Calculated properties

Calculations on the (110) surface of NiAl4 (space group I4/mmm) (5.9 Å film) with DFT (PBEsol) yield a surface energy of 1.4 J/m2.